Compound & Symmetry & System & Method & Result \\
\hline
La$_{2}$O$_{11}$Ti$_{4}$(10$\bar{1}$) slab & C2/c & top layer O, then O and La & DFT-r2SCAN & energy of filled surface states above the top of the valence band 0.15 eV; isotropic surface stress f (tensile positive) 0.2 N/m \\
Hg$_{3}$S$_{4}$Zn(110) slab & P$\bar{4}$3m & top layer a half layer of Hg, then S & r²SCAN+rVV10 & energy of filled surface states above the top of the valence band 0.34 eV; isotropic surface stress f (tensile positive) 0.2 N/m \\
LiAsO3 & C2/c & (100) surface, ending in half a plane of Li over O & DFT-r2SCAN & energy of filled surface states above the top of the valence band 0.24 eV; isotropic surface stress f (tensile positive) 0.0 N/m \\
Lu6Ge4O17 & P2/c & (10-1) surface, ending in O (out of LuO3) over O, Ge, Lu, 2 O, LuO2 (out of LuO3) and LuO & DFT-r2SCAN & energy of filled surface states above the top of the valence band 0.38 eV; isotropic surface stress f (tensile positive) 1.1 N/m \\
ilmenite-type zinc metagermanate(10$\bar{1}$1) slab & R$\bar{3}$ & top layer O, then Ge & DFT-r2SCAN & energy of filled surface states above the top of the valence band 0.25 eV; energy separation of unfilled surface states below the conduction-band bottom 0.11 eV; isotropic surface stress f (tensile positive) 1.1 N/m \\
lithium titanyl phosphate(100) slab & Pnma & top layer O, then O, Ti, O$_{2}$P and O & DFT-r2SCAN & energy of filled surface states above the top of the valence band 1.63 eV; isotropic surface stress f (tensile positive) 1.1 N/m \\
MoO$_{6}$Sr$_{3}$(10$\bar{1}$) slab & P2$_{1}$/c & top layer O, then O, O and Sr & DFT-r2SCAN & energy of filled surface states above the top of the valence band 0.84 eV; isotropic surface stress f (tensile positive) 1.8 N/m \\
K2AgF4 & P21/c & (10-2) surface, ending in K over F and F & DFT-r2SCAN & energy of filled surface states above the top of the valence band 0.11 eV; isotropic surface stress f (tensile positive) 0.2 N/m \\